polar orthorhombic (space group No. 29) HfO2 co-substituted with La (3.12% of cation sites) and Al (3.12% of cation sites) plus compensating O-site vacancies (1.56% of O sites), fully relaxed, one Hf30LaAlO63 SQS, uniform switching through the tetragonal P4_2/nmc structure | PBEsol (remark: the same calculation in r2SCAN+rVV10 missed its lab check; the tetragonal structure is distorted; real films switch at far lower fields) | intrinsic coercive field from the maximum slope of the switching path, forward 13.2 MV/cm | backward-switching intrinsic Ec, from the steepest gradient of the energy–polarization path 10.1 MV/cm
[MoOF5(OH)]²⁻ anion in water, singlet complex with a pentagonal-bipyramidal structure | B3LYP-D4/C-PCM with no outer waters | highest harmonic vibrational frequency 3755 cm-1